| Compound | Theory | Remark | Segregation energy relative to the most stable site in bulk Rh (negative = favourable) [eV] |
|---|---|---|---|
| Pb diffusion along the Σ11 [1-10] symmetric tilt boundary with a (113) boundary plane in fcc Rh | r2SCAN | this method missed its lab check | -0.49 |